Computed values

PET-OMat-S (machine-learned potential) gives a neutral missing tellurium atom (V_Te) in monoclinic HfTeS2 in P2_1/m (32-atom cell, from the pure elements) (remark: doubtful: it includes the strain energy of another functional's geometry) a formation energy of -0.45 eV.
r²SCAN+rVV10 predicts that a neutral F interstitial in rutile SnO2 in P42/mnm (24-atom cell, Sn-rich) (remark: doubtful: it includes the strain energy of another functional's geometry) has a formation energy of 0.99 eV.
PET-OMat-S (machine-learned potential) gives a neutral iron antisite on the palladium site (Fe_Pd) in orthorhombic Fe4CoPdNi2 in Amm2 (32-atom cell, from the pure elements) a formation energy of 0.33 eV.
PET-MAD-S 1.6 (machine-learned potential) gives a neutral arsenic antisite on the aluminum site (As_Al) in monoclinic GaAl2As3 in C2/m (30-atom cell, from the pure elements) a formation energy of 0.82 eV.
r²SCAN+rVV10 predicts that a neutral Pd vacancy in PdTe2 in Pa-3 (24-atom cell, Te-rich) (remark: doubtful: it includes the strain energy of another functional's geometry) has a formation energy of 0.21 eV.
PBE+D3(BJ) gives neutral oxygen in an interstitial position (O_i) in hexagonal NbMoS4 in P-6m2 (24-atom cell, from the pure elements) a formation energy of -0.33 eV.
MS2 gives a neutral Ge interstitial in GeSi11 in P3m1 (48-atom cell, Si-rich) (remark: doubtful: it includes the strain energy of another functional's geometry) a formation energy of 3.09 eV.
PBEsol gives a neutral tungsten antisite on the molybdenum site (W_Mo) (site 1 of 2) in orthorhombic TaWMo2P4 in Amm2 (24-atom cell, from the pure elements) a formation energy of 0.45 eV.
PW91 gives a neutral missing tin atom (V_Sn) in monoclinic SnSi2O6 in C2 (36-atom cell, from the pure elements) (remark: doubtful: it includes the strain energy of another functional's geometry) a formation energy of 11.51 eV.
PBEsol predicts that a neutral Zn vacancy in CaZn2P2 in P-1 (under +1.5% of biaxial strain in the (10-10) plane, 30-atom cell, from the pure elements) has a formation energy of 2.17 eV.
r2SCAN predicts that a neutral missing selenium atom (V_Se) in tetragonal Zn4Se2TeS in I-42m (32-atom cell, from the pure elements) has a formation energy of 3.78 eV.
PBEsol gives a neutral missing arsenic atom (V_As) (site 5 of 6) in monoclinic InGa2Al3As6 in Pm (24-atom cell, from the pure elements) (remark: doubtful) a formation energy of 2.42 eV.